Simulation summary

Si(100)-(2×1), with one Cl on each dimer atom, etch step (*Si)SiCl3 + Cl2(g) → *SiCl + SiCl4(g) (Cl2 breaking the last Si-Si back bond; once the site has reacted with 2 Cl2), 1.18 nm² cell / r²SCAN+rVV10 (remark: includes the strain of a crowded layer) / Si-Cl distance of the newly formed bond in the product: 2.05 angstrom